Calculated properties

We ran r2SCAN+D3(BJ) on As1 S1 in No. 36 (under 4.5 GPa) and found that its lattice constant a is 11.27 Å, its lattice constant b is 4.463 Å, its lattice constant c is 8.937 Å, its density is 4.741 g/cm³ and its mean distance to the nearest neighbour is 2.354 Å. In experiments on As1 S1 (realgar, P21/c) at ambient pressure, the density is 3.56 g/cm³ (specific gravity).

We ran r²SCAN on Hg1 Te1 in No. 216 and found that its lattice constant a is 6.579 Å, its density is 7.655 g/cm³, its mean distance to the nearest neighbour is 2.849 Å, its shortest distance from Te to its first shell of neighbours is 2.849 Å and its longest distance from Te to its first shell of neighbours is 2.849 Å. When it is measured, a = 6.45 Å (cF8) and the density is 8.17 g/cm³.

We ran OFR2 on Ag1 Pt4 Sb3 Sr2 in No. 115 (uniaxially strained by -1.5% along [001]) (remark: doubtful) and found that its density of states within about 0.2 eV of the Fermi level is 0.368 states/eV per atom.

When Fe1 Hf3 in No. 63 is calculated with LDA+SOC, the density of states within about 0.2 eV of the Fermi level is 1.126 states/eV per atom.